initially bare Si0.5Ge0.5(100), with buckled dimers (p(2×2)), after adsorbing 1.6 HCl per nm², surface unit cell of 1.23 nm²; RPBE//r2SCAN+rVV10 (remark: one random arrangement of the alloy; r2SCAN+rVV10 missed its lab check on level shifts); shift of the vacuum level from the unmodified surface (against the potential deep in the slab): 0.30 eV
bare (111) facet of bixbyite-structured In2O3, reaction In* + TiF4(g) → [1 Ti in In's place, with 1 F adsorbed]* + InF3(g) at a top In atom (originally bonded to 5 O), surface unit cell of 1.78 nm²; ωB97M-V//r2SCAN+rVV10 (remark: not checked against measurements); reaction energy of the conversion: 1.43 eV
amorphous In-Ga-Zn oxide (In:Ga:Zn = 2:1:3), In atom (bonded to 5 O; to 6 O without the defect; 2.51 Å from the defect) at an O vacancy holding one H (charge +1; as H on metal; the missing O was bonded to 1 In and 2 Zn; nearest metals Zn at 2.0 Å, Zn at 2.2 Å, In at 2.5 Å, Zn at 3.0 Å and In at 3.1 Å); HSE06 on r2SCAN geometries (remark: such values missed their lab check, which had only other elements; a learned potential made the glass); quadrupole coupling C_Q of ¹¹⁵In: -384 MHz
a C vacancy near the interface of SiO2 on 4H-SiC(11-20), 3.8 Å into the 4H-SiC from interface 2, at a site bonded to 4 Si; HISS (remark: one site in one model; includes a wider rearrangement of the stack; the carrier is trapped on other atoms nearby; the same calculation in HSE06 missed its lab check); transition level above valence band of 4H-SiC (0/-2): 3.24 eV
reaction Ti(Cp)* → Ti* + (Cp)* on N/Ti-terminated TiN(100); RPBE//rev-vdW-DF2 (remark: this method puts whole depositions too far uphill); reaction energy (each species adsorbed separately): 2.39 eV
gas-phase dissociation MoCpMe⁻ → MoCp + CH3⁻; ωB97M-V//ωB97X-D3(BJ) (remark: not checked against measurements); dissociation energy at 0 K: 3.50 eV
Sn3Zr5Si (P6_3/mcm, hexagonal), at the r2SCAN equilibrium geometry; DFT-r2SCAN; mean Fermi velocity: 3.84 ×10⁵ m/s
reaction cyclo[CH(Si)CHCHCHCH]* → (Cp)* + Si* on Ru/Si-terminated CsCl-type RuSi(110); harmonic transition-state theory on optB88-vdW//rev-vdW-DF2 (remark: the same calculation in rev-vdW-DF2 missed its lab check on barriers); log10 of the forward rate constant in s⁻¹ (200 °C): 7.5; log10 of the forward rate constant in s⁻¹ (300 °C): 8.5; log10 of the forward rate constant in s⁻¹ (400 °C): 9.2; log10 of the backward rate constant in s⁻¹ (300 °C, per site at unit coverages): 10.4
subsurface O_i in Ir(111), most stable subsurface site at depths of 2.15 to 4.3 Å, 1.7 O per nm²; rev-vdW-DF2 (remark: this method missed its lab check on pure metals); absorption energy (O taken from gaseous H2O minus H2, negative if exothermic): 4.49 eV; energy relative to O on the surface: 4.05 eV
short-circuited Ru(0001)/HfO2(001)/Ru(0001) capacitor with a polar Pca2_1 film, thickness 8 cation layers, hcp-Ru strained to the film's in-plane lattice, single domain, abrupt interfaces, cubic fluorite as the polarization reference; RPBE on r2SCAN+rVV10 geometries (remark: the same calculation in r2SCAN+rVV10 missed its lab check; the electrode is strained by up to 6.4%; includes any change in the interface's bonding); change in the electron barrier on polarization switching (pointing away from the electrode minus toward it): -0.20 eV
bilayer of MoSSe (Se-Mo-S from the bottom) on WSe2 sliding from AbA BcB to AbA CaC stacking, stacking written from the bottom layer up, anion sites capitalized, lattice mismatch fully accommodated by strain; r2SCAN+rVV10 (remark: not checked against measurements); interlayer binding energy (in AbA BcB stacking): 21.22 meV/Å²; sliding barrier (out of AbA BcB stacking): 14.13 meV per unit cell; sliding barrier per area (out of AbA BcB stacking): 1.527 meV/Å²; sliding barrier (out of AbA CaC stacking): 13.48 meV per unit cell; peak interlayer shear stress (out of AbA BcB stacking): 405 MPa
β-Ga2O3, Y substituting for Ga, charge 0, on the Ga site with 6 O at 1.94 to 2.07 Å, atom: O with 3 Ga at 1.86 to 1.98 Å, 3.1 Å from the defect; PBEsol ΔSCF on r2SCAN geometries (remark: such values missed their lab check); core-level O 1s binding-energy shift (relative to the same site in the perfect crystal): 0.20 eV; core-level O 1s binding-energy shift (relative to the mean over O's sites in the perfect crystal): 0.31 eV
amorphous In-Ga-Zn oxide (In:Ga:Zn = 2:1:2), O atom (neighbours Zn at 1.93 Å (which has 4 O), In at 2.09 Å (5 O), In at 2.14 Å (6 O); 2.01 Å from the defect) at an O vacancy (charge +2; the missing O was bonded to 2 In and 2 Zn; nearest metals Zn at 1.8 Å, In at 2.3 Å, Zn at 2.9 Å, In at 2.9 Å and Zn at 3.2 Å), 1 eV broadening, energy scale calibrated to ZnO's measured peak; LAK with a full core hole on r2SCAN geometries (remark: such values missed their lab check; a learned potential made the glass); peak energy of the O K-edge absorption (5th of 6 peaks): 542.9 eV; peak energy of the O K-edge absorption (6th of 6 peaks): 546.9 eV
melt-quenched amorphous InGaZnO4 (quench rate 270 K/ps), random O atom, defect-free; r2SCAN with half a core hole (remark: such values missed their lab check; a learned potential made the glass); centroid of the O K-edge absorption (over 528 to 548 eV, with 1 eV broadening, calibrated to ZnO's measured peak, highest of 32 sites): 539.18 eV; scatter (1σ) of the centroid of the O K-edge absorption (over 32 sites): 0.28 eV; centroid of the O K-edge absorption (over 528 to 548 eV, with 1 eV broadening, calibrated to ZnO's measured peak, mean over the 5 sites where it's bonded to 2 In and 1 Ga): 538.64 eV; centroid of the O K-edge absorption (over 528 to 548 eV, with 1 eV broadening, calibrated to ZnO's measured peak, mean over the 3 sites where it's bonded to 1 In and 2 Ga): 538.85 eV; centroid of the O K-edge absorption (over 528 to 548 eV, with 1 eV broadening, calibrated to ZnO's measured peak, mean over the 5 sites where it's bonded to 1 In, 1 Ga and 1 Zn): 538.84 eV; centroid of the O K-edge absorption (over 528 to 548 eV, with 1 eV broadening, calibrated to ZnO's measured peak, mean over the 3 sites where it's bonded to 1 In, 1 Ga and 2 Zn): 538.95 eV
defect complex of an oxygen vacancy and an added fluorine atom near the a-HfO2/a-In3GaZn2O8 heterointerface, depth in a-HfO2 = 2.0 Å, relative to interface 1; DFT-r2SCAN (remark: one site in one model; a lower structure may be missing; not checked against measurements); binding energy (positive if bound) relative to a free F atom (Fermi level at the VBM of amorphous In3GaZn2O8): 3.45 eV; binding energy (positive if bound) relative to a free F atom (Fermi level at mid-gap of amorphous In3GaZn2O8): 4.04 eV; binding energy (positive if bound) relative to a free F atom (Fermi level at the CBM of amorphous In3GaZn2O8): 4.63 eV
BuPO3H2 adsorbed on 4H-SiC(0001), with one OH on each top Si atom, coverage 0.56 per nm², intact; RPBE-D3//r2SCAN+rVV10 (remark: not checked against measurements; an idealized termination); adsorption energy (negative if bound): -0.87 eV
gaseous HfI3, name: hafnium triiodide; ωB97X-D3(BJ); Hirshfeld charge on the Hf atom: 0.37 e; Hirshfeld charge on each I atom: -0.12 e; Hirshfeld spin population on the Hf atom: 0.94; Hirshfeld spin population on each I atom: 0.02
dissociation step AlH(N(CH3)3)(ad) → AlH(ad) + N(CH3)3(ad) on the Cu(111) slab; optB88-vdW//rev-vdW-DF2 (remark: this method puts whole depositions too far uphill); reaction energy (each species adsorbed separately): 0.27 eV
Cu3 cluster adsorbed on clean alpha-Al2O3(0001), unreacted on the surface; DFT-PBEsol (remark: the same calculation in r2SCAN+rVV10 missed its lab check; the flat form isn't level); energy of the heaped or upright form less the flat-lying form: 0.30 eV
β-Si3N4(0001) with surface group densities of 6.0 nm⁻² (OH) and 6.0 nm⁻² (NH), reaction O-H* + Hf(NO3)4 → O-Hf(NO3)3* + HNO3, 1.50 nm² surface unit cell, gas-phase pressure of 10 Pa; transition-state theory on rev-vdW-DF2//r2SCAN+rVV10 (remark: this method missed its lab check on sticking probabilities; includes a surface proton's move; the slab has a lower form); log10 of the net rate per site in s⁻¹, ignoring competing reactions (150 °C): 0.6; log10 of the net rate per site in s⁻¹, ignoring competing reactions (250 °C): 1.0; log10 of the net rate per site in s⁻¹, ignoring competing reactions (350 °C): 0.3; log10 of the net rate per site in s⁻¹, ignoring competing reactions (450 °C): -0.2
2H-WS2, Au substituting for W, at the chemical-potential limit giving the lowest formation energy, Δμ(Au) = -0.18 eV, Δμ(W) = -2.74 eV (elemental references); r2SCAN+rVV10 with HSE06 band edges (remark: a lower state may be missing; the defect may not keep this charge in a larger cell; not checked against measurements); formation energy with Fermi level at valence band top (charge -3): 8.48 eV
dissociation of adsorbed CHCO into adsorbed CHC and O on O-precovered Ru(0001) (11.8 O atoms per nm²), 1.02 nm² surface supercell; harmonic transition-state theory on RPBE//rev-vdW-DF2 (remark: an adsorbed state may be short-lived); log10 of the forward rate constant in s⁻¹ (200 °C): -18.3; log10 of the forward rate constant in s⁻¹ (300 °C): -13.1; log10 of the forward rate constant in s⁻¹ (400 °C): -9.4
Zr(NEtMe)4 adsorbed on bare MgO(100), intact molecule, surface coverage 0.71 nm^-2; HSE06-D3//r2SCAN+rVV10 (remark: not checked against measurements); adsorption energy (negative if bound): -2.39 eV
clean Mo(110), S atom (in C4H9S; bonded to C, and to 3 Mo of the surface) of reacted BuSH (split into C4H9S (on Mo) and H (on Mo)), adsorption density 0.89 nm⁻²; r2SCAN+rVV10 (remark: other products may be lower); bond length S-C: 1.86 Å; shortest bond length S-Mo (to the surface): 2.41 Å; longest bond length S-Mo (to the surface): 2.47 Å; height above the adsorbate-free surface's top heavy atom: 1.8 Å
cluster of 2 Au atoms on the bare monoclinic HfO2(-111) surface, unreacted on the surface; HSE06+D3(BJ)//r2SCAN+rVV10 (remark: the same calculation in r2SCAN+rVV10 missed its lab check); energy of the heaped or upright form less the flat-lying form: 0.67 eV
MoCp adsorbed on Mo/Si-terminated tetragonal MoSi2(110); rev-vdW-DF2 (remark: this method missed its lab check); formation energy (against Mo(s), CH4(g) and H2(g)): 5.00 eV
gaseous Co(C2H4)2⁻, triplet, anion of: bis(ethylene)cobalt; ωB97X-D3(BJ); zero-point energy: 2.789 eV
wurtzite BeO (P63mc), F on O's site, charge +1; HSE06 (partly with r2SCAN force constants) + T-matrix (remark: not checked against measurements; the defect's scattering is probably a little low; a weak resonance can come from the cell's size); resonant phonon-scattering frequency: 6.8 THz
AlN(10-10), with one NH2 on each top Al and one H on each top N, reaction N-AlMeCl* + H → N-AlCl(CH2)* + H2 (hydrogen abstraction by a radical; following N-H* + AlMe2Cl → N-AlMeCl* + CH4; the grafted Al is bonded to one N and one NH2 of the surface), 0.93 nm² cell; r2SCAN+rVV10; zero-point correction to the activation barrier (from the adsorbed state): -0.12 eV; zero-point correction to the transition-state energy (relative to the separated reactants): -0.05 eV; zero-point correction to the reaction energy (from the separated reactants to the separated products): -0.09 eV
a-InGaO (In:Ga = 3:1), In atom (bonded to 5 O; to 6 O without the defect; 3.58 Å from the defect) at an O vacancy (charge 0; the missing O was bonded to 4 In; nearest metals In at 1.9 Å, In at 2.1 Å, In at 2.3 Å, In at 3.0 Å and Ga at 3.2 Å); HSE06 on r2SCAN geometries (remark: such values missed their lab check, which had only other elements; a learned potential made the glass; it may ionize in a larger cell); quadrupole coupling C_Q of ¹¹⁵In: 277 MHz
Si40O40N18C10H14 model of amorphous SiOCN with 11 at.% hydrogen, reaction Si-O + H2O → Si-OH + H-O of one molecule with one Si-O bond, at one 1.62 Å bond picked as typical, with the attacked Si bonded to 3 O and 1 N, and the leaving O to 2 Si at an angle of 120° to the bond, before the molecule comes; r2SCAN+rVV10 (remark: the glass is a bond-switching model); Bader charge of the attacked Si: 3.21 e; Bader charge of the leaving O: -1.64 e
Mo2Lu2C3 (C2/m, monoclinic), r²SCAN geometry, b < c < a setting; r2SCAN + SOC + Boltzmann transport with a constant relaxation time (remark: the same calculation in r2SCAN missed its lab check on Hall coefficients for a constant mean free path; the mean Hall coefficient's sign depends on the scattering that is assumed; so anisotropic that a polycrystal's value can lie far from the mean); ordinary weak-field Hall coefficient at 295 K (negative if electron-like) (averaged over directions): -4.57 ×10⁻¹⁰ m³/C